{"formula": "pristine anatase TiO2(101)", "case": "N atom (bonded to 2 H and N; donating 2 H bonds to O) of intact adsorbed N2H4, adsorbed at an areal density of 0.86/nm²", "xc": "HSE06 ΔSCF on r2SCAN+rVV10 geometries", "core-level N 1s binding energy (from the vacuum level of the adsorbate-free surface, calibrated to one measured line) [eV]": 405.19}
{"formula": "α-cristobalite SiO2(101) with 4.9 single silanols per nm²", "case": "N atom (in a molecule with no bond to the surface; bonded to 2 H and C; accepting an H bond from O, donating an H bond to O) of intact adsorbed ethylenediamine, coverage 0.61 per nm²", "xc": "PBEsol ΔSCF on r2SCAN+rVV10 geometries", "remark": "its lab check passed, but had no case like this", "core-level N 1s binding energy (from the vacuum level of the adsorbate-free surface, calibrated to one measured line) [eV]": 405.13}
{"formula": "bare Ir(111)", "case": "N atom (in C2H5N; bonded to 2 C, and to 2 Ir of the surface) of the adsorbed product of the step NMe2* → MeN=CH2* + H* (earlier: NMe2 is adsorbed alone), coverage 0.98 per nm²", "xc": "RPBE ΔSCF on r2SCAN+rVV10 geometries", "remark": "its lab check passed, but had no case like this; the product may have lower forms", "core-level N 1s binding energy (from the Fermi level, calibrated to one measured line) [eV]": 398.59}
{"formula": "bare GaAs (110) substrate", "case": "N atom (in C6H14N; bonded to 2 C, and to Ga of the surface) of the adsorbed product of the step SiH3(NiPr2) → SiH3* + NiPr2*, adsorbed at an areal density of 0.74/nm²", "xc": "r2SCAN ΔSCF on r2SCAN+rVV10 geometries", "remark": "its lab check passed, but had no case like this; the product may have lower forms", "core-level N 1s binding energy (from the vacuum level of the adsorbate-free surface, calibrated to one measured line) [eV]": 401.76}
{"formula": "adsorbate-free Cu(111)", "case": "N atom (bonded to 3 C and Al) of intact adsorbed AlH3(NEtMe2), adsorbed at an areal density of 1.14/nm²", "xc": "r2SCAN ΔSCF on r2SCAN+rVV10 geometries", "remark": "its lab check passed, but had no case like this; at best metastable, as a reacted form is lower; the hole is probably overscreened in this small cell", "core-level N 1s binding energy (from the Fermi level, calibrated to one measured line) [eV]": 401.23}
{"formula": "Al2O3 on Ge(001)", "case": "added N atom (bonded to 3 Ge at 1.89 to 2.01 Å; 1.1 Å into the Ge from the interface) at a Ge dangling bond (backed by three Ge) with N in place of the Ge (charge 0; 1.1 Å into the Ge from the interface) in a stack", "xc": "HSE06 ΔSCF", "remark": "atoms' shifts narrowly missed their lab check; one small model of the interface", "core-level N 1s binding energy (from the valence band maximum of Ge, calibrated to one measured line) [eV]": 396.79}
{"formula": "bare GaN (10-10) substrate", "case": "surface N atom (bonded to 3 Ga, and to F of the adsorbate; 0.1 Å below the adsorbate-free surface's top heavy atom) beside reacted SF6 (split into F3S (on N), F (on N) and 2 × F (on Ga)), adsorbed at an areal density of 1.01/nm²", "xc": "HSE06 ΔSCF on r2SCAN+rVV10 geometries", "remark": "its lab check passed, but had no case like this; other products may be lower; less sure, as electrons probably drifted into a level that the hole pulls down", "core-level N 1s binding energy (from the vacuum level of the adsorbate-free surface, calibrated to one measured line) [eV]": 404.57, "core-level N 1s binding-energy shift (relative to the substrate's own line) [eV]": 2.78}
{"formula": "TiN(111) with a full NH adlayer extending the nitrogen sublattice", "case": "surface N atom (bonded to 3 Ti, and to Ti of the adsorbate; 0.2 Å above the adsorbate-free surface's top heavy atom) beside the adsorbed product of the step N-Ti(C5H5)(NMe2)2* + NH3 → N-Ti(C5H5)(NH2)(NMe2)* + HNMe2 (earlier: TiCp(NMe2)3 binds at N-H and loses NMe2 as HNMe2), adsorbed at an areal density of 1.08/nm²", "xc": "RPBE ΔSCF on r2SCAN+rVV10 geometries", "remark": "its lab check passed, but had no case like this; an idealized termination; the product may have lower forms", "core-level N 1s binding energy (from the Fermi level, calibrated to one measured line) [eV]": 396.16, "core-level N 1s binding-energy shift (relative to the substrate's own line) [eV]": -1.06}